DFT results

With r2SCAN+rVV10, we obtain for SrMgSe$_{2}$ (P4/mmm) a hole mass (harmonic mean over directions) of 0.368 m_e.
With GLLB-SC, we obtain for ordered Al$_{0.25}$Ga$_{0.75}$N (Pc) a hole mass (harmonic mean over directions) of 0.473 m_e.
Calculations on B$_{2}$NP (P$\bar{6}$m2) (2 GPa) with GFN1-xTB (tight binding) (remark: doubtful: it relaxed to a cell whose proportions differ from the given one's by over 8%) yield a hole mass (harmonic mean over directions) of 0.206 m_e.
With GGA-PBE, we obtain for YSc$_{2}$InN$_{4}$ (I$\bar{4}$m2) a hole mass (harmonic mean over directions) of 0.406 m_e.
Calculations on ScGaGeSiO$_{7}$ (P1) (-3% (001) biaxial strain) with r2SCAN+D3(BJ)-ATM yield a hole mass (harmonic mean over directions) of 1.531 m_e.
With GGA-PBEsol, we obtain for an isolated sheet of BiSBr (both in-plane lattice constants changed by +0.75%) (remark: doubtful) a hole mass (harmonic mean over directions) of 0.279 m_e.
Calculations on CaTiO$_{3}$ (Pm$\bar{3}$m) (at the lattice parameters of CaZrO$_{3}$) with GLLB-SC (remark: doubtful) yield a hole mass (harmonic mean over directions) of 1.652 m_e.
With GGA-PBE, we obtain for ScYO$_{3}$ (R3c) (remark: doubtful) a hole mass (harmonic mean over directions) of 3.124 m_e.